First-principles data

transition-state theory on rev-vdW-DF2//r2SCAN+rVV10 run on bare TiN(100) surface, reaction MoO2Cl2 → MoO2Cl* + Cl* at a full inhibitor layer of iodoethane (bound by EtI → C2H5* + I*; 1.7 per nm²), less one molecule per cell,, surface cell area 1.78 nm², p = 10 Pa (remark: not checked against measurements; an unconfirmed saddle; its electronic state is in doubt; the product can fall back, so it assumes a further step that takes 1 s; with estimated vibrations) finished: log10 of the net rate per site in s⁻¹ at 250 °C, ignoring competing reactions = -9.0, log10 of the net rate per site in s⁻¹ at 400 °C, ignoring competing reactions = -6.7, log10 of the net rate per site in s⁻¹ at 550 °C, ignoring competing reactions = -5.3
transition-state theory on optB88-vdW//r2SCAN+rVV10 run on amorphous HfO2 with 6.7 OH per nm², reaction O-H* + Hf(NMe2)4 → O-Hf(NMe2)3* + HNMe2 (Hf(NMe2)4 = tetrakis(dimethylamido)hafnium) at a full inhibitor layer of butyltrihydroxysilane (bound by Si(nBu)(OH)3 + OH* → SiC4H11O3* + H2O; 4.2 per nm²), less one molecule per cell,, 1.19 nm² cell, gas at 10 Pa (remark: not checked against measurements; one patch of a glass that a learned potential made; the inhibitors move aside, over an unknown barrier; the reference layer relaxed to a lower form; with estimated vibrations) finished: log10 of the net rate per site in s⁻¹ at 150 °C, ignoring competing reactions = -28.2, log10 of the net rate per site in s⁻¹ at 250 °C, ignoring competing reactions = -23.9, log10 of the net rate per site in s⁻¹ at 350 °C, ignoring competing reactions = -20.9
transition-state theory on rev-vdW-DF2//r2SCAN+rVV10 run on OH-terminated amorphous SiO2 (4.1 OH nm⁻²), reaction Ru(tmm)(CO)3 → Ru(tmm)(CO)2* + CO (Ru(tmm)(CO)3 = tricarbonyl(trimethylenemethane)ruthenium) at a full inhibitor layer of (dimethylamino)dimethyl(octyl)silane (bound by SiMe2(nOct)(NMe2) + H* → SiC10H23* + C2H7N; 2.8 per nm²), surface cell area 1.45 nm², p = 10 Pa (remark: not checked against measurements; from a constrained structure, not a true saddle; one patch of a glass that a learned potential made; the final products' energy is unknown; the slab has a lower form; with estimated vibrations) finished: log10 of the net rate per site in s⁻¹ at 150 °C, ignoring competing reactions = -46.8, log10 of the net rate per site in s⁻¹ at 250 °C, ignoring competing reactions = -38.2, log10 of the net rate per site in s⁻¹ at 350 °C, ignoring competing reactions = -32.3
transition-state theory on r2SCAN+rVV10 run on bare ruthenium(0001), reaction RuO4 → RuO3* + O* at a full inhibitor layer of 1-octanethiol (bound by OctSH → C8H17S* + ½ H2; 5.7 per nm²), less one molecule per cell,, surface cell area 1.57 nm², p = 10 Pa (remark: not checked against measurements; from a constrained structure, not a true saddle; the product can fall back, so it assumes a further step that takes 1 s; the reference layer relaxed to a lower form; with estimated vibrations) finished: log10 of the net rate per site in s⁻¹ at 150 °C, ignoring competing reactions = 2.8, log10 of the net rate per site in s⁻¹ at 250 °C, ignoring competing reactions = 2.4, log10 of the net rate per site in s⁻¹ at 350 °C, ignoring competing reactions = 2.1
transition-state theory on HSE06-D3(BJ)//r2SCAN+rVV10 run on AlN(0001), with NH2 on three in four of the top Al atoms and NH3 on the rest, carrying the product of N-H* + MoCp2H2 → N-MoH2(C5H5)* + CpH, reaction MoH2(C5H5)* + H2 → MoH3* + CpH, surface cell area 1.00 nm², p = 10 Pa (remark: not checked against measurements; a higher saddle may lie on the way; a spin crossing wasn't calculated; the polar slab has an unscreened field; the precursor's own reaction is doubtful; the product can fall back, so it assumes a further step that takes 1 s) finished: log10 of the net rate per site in s⁻¹ at 150 °C, ignoring competing reactions = -13.7, log10 of the net rate per site in s⁻¹ at 250 °C, ignoring competing reactions = -10.9, log10 of the net rate per site in s⁻¹ at 350 °C, ignoring competing reactions = -8.7, log10 of the net rate per site in s⁻¹ at 450 °C, ignoring competing reactions = -7.2
transition-state theory on optB88-vdW//r2SCAN+rVV10 run on bare Rh(111), reaction [C4H9S]* + Ru(EtCp)2 → EtCp* + [C4H9S]Ru(EtCp) (Ru(EtCp)2 = bis(ethylcyclopentadienyl)ruthenium) at a full inhibitor layer of butanethiol (bound by BuSH → C4H9S* + ½ H2; 7.0 per nm²), 0.99 nm² cell, gas at 10 Pa (remark: not checked against measurements; a structure isn't fully relaxed; a surface atom is drawn up, over an unknown barrier; an inhibitor lifts off the surface, over an unknown barrier; from a constrained structure, not a true saddle; its electronic state is in doubt; r2SCAN+rVV10's magnetism here may be an artefact; the final products' energy is unknown; with estimated vibrations) finished: log10 of the net rate per site in s⁻¹ at 150 °C, ignoring competing reactions = -47.4, log10 of the net rate per site in s⁻¹ at 250 °C, ignoring competing reactions = -38.6, log10 of the net rate per site in s⁻¹ at 350 °C, ignoring competing reactions = -32.6
transition-state theory on r2SCAN+rVV10 run on bare tungsten(110), reaction Hf(MeCp)2Me(OMe) → C14H19HfO* + H* (by C-H scission; Hf(MeCp)2Me(OMe) = methoxo(methyl)bis(methylcyclopentadienyl)hafnium) at a full inhibitor layer of aniline (bound by aniline → C6H6N* + ½ H2; 2.7 per nm²), surface cell area 1.48 nm², p = 10 Pa (remark: not checked against measurements; assumes that the H is carried off; with estimated vibrations) finished: log10 of the net rate per site in s⁻¹ at 150 °C, ignoring competing reactions = -0.8, log10 of the net rate per site in s⁻¹ at 250 °C, ignoring competing reactions = -1.5, log10 of the net rate per site in s⁻¹ at 350 °C, ignoring competing reactions = -1.9
transition-state theory on rev-vdW-DF2//r2SCAN+rVV10 run on a-MoO3 with 4.1 OH/nm² (Mo native oxide model), reaction Ru(tmm)(CO)3 → Ru(tmm)(CO)2* + CO (Ru(tmm)(CO)3 = tricarbonyl(trimethylenemethane)ruthenium), surface cell area 1.46 nm², p = 10 Pa (remark: this method missed its lab check on sticking probabilities; an approximate top, which may be no true saddle; its electronic state is in doubt; one patch of a glass that a learned potential made) finished: log10 of the net rate per site in s⁻¹ at 150 °C, ignoring competing reactions = -10.6, log10 of the net rate per site in s⁻¹ at 250 °C, ignoring competing reactions = -8.5, log10 of the net rate per site in s⁻¹ at 350 °C, ignoring competing reactions = -7.1, log10 of the net rate per site in s⁻¹ at 450 °C, ignoring competing reactions = -6.0
transition-state theory on HSE06-D3(BJ)//r2SCAN+rVV10 run on amorphous Al2O3 bearing 7.2 fluorine atoms per square nanometer, reaction Ru(EtCp)2 → Ru(EtCp)* + EtCp* (Ru(EtCp)2 = bis(ethylcyclopentadienyl)ruthenium), surface cell area 1.11 nm², p = 10 Pa (remark: r2SCAN+rVV10 missed its lab check on sticking probabilities; an unconfirmed saddle; crowded by its periodic images; one patch of a glass that a learned potential made; the product can fall back, so it assumes a further step that takes 1 s; the saddle may be that of another motion; the slab has a lower form; with estimated vibrations) finished: log10 of the net rate per site in s⁻¹ at 150 °C, ignoring competing reactions = -37.7, log10 of the net rate per site in s⁻¹ at 250 °C, ignoring competing reactions = -31.9, log10 of the net rate per site in s⁻¹ at 350 °C, ignoring competing reactions = -29.0, log10 of the net rate per site in s⁻¹ at 450 °C, ignoring competing reactions = -26.9
transition-state theory on r2SCAN+rVV10 run on bare copper(110), reaction Ru(tmm)(CO)3 → Ru(CO)3* + tmm* (Ru(tmm)(CO)3 = tricarbonyl(trimethylenemethane)ruthenium), surface cell area 1.08 nm², p = 10 Pa (remark: this method missed its lab check on sticking probabilities; a higher saddle may lie on the way; crowded by its periodic images; the adsorbed molecule has a nearly broken bond; the product can fall back, so it assumes a further step that takes 1 s) finished: log10 of the net rate per site in s⁻¹ at 150 °C, ignoring competing reactions = 4.2, log10 of the net rate per site in s⁻¹ at 250 °C, ignoring competing reactions = 4.1, log10 of the net rate per site in s⁻¹ at 350 °C, ignoring competing reactions = 3.9, log10 of the net rate per site in s⁻¹ at 450 °C, ignoring competing reactions = 3.6